| Formula | Case | Method | Remark | Result |
|---|---|---|---|---|
| 4-atom Bi cluster on clean Ge(100), p(2×2) asymmetric-dimer reconstruction | lowest total energy among the structures sampled, no cluster-surface reaction | DFT-PBEsol | the same calculation in r2SCAN+rVV10 missed its lab check | average energy per atom needed to remove all atoms of the cluster from the surface to vacuum as free atoms 3.21 eV; reaction energy for dissociation into adsorbed fragments of 2 and 2 atoms -0.22 eV |
| a 5-atom In cluster on bare C54-TiSi2(001) | lowest form found, unreacted with the surface | DFT-PBEsol | the same calculation in r2SCAN+rVV10 missed its lab check; the thin slab distorts; the surface is metastable, as it has a lower form | average energy per atom needed to remove all atoms of the cluster from the surface to vacuum as free atoms 2.90 eV |